DFT results

LaNi4Sn2 [I4/mcm] by r²SCAN => magnetic moment 0.00 μB per atom
Cs2MgHg2S4 [Ibam], (010) surface by r2SCAN+rVV10 => surface energy γ 0.29 J/m^2
KZr3O2N2 [R-3m] by r²SCAN => decomposition energy ΔE_d (compound minus competing phases) 60 meV/atom, density of states at the Fermi energy 0.31 per eV per atom
AgCu2TaS4 [P-42m] by DD-r2SCANH with spin-orbit coupling => lowest direct band-to-band transition energy minus band gap in DD-r2SCANH 0.57 eV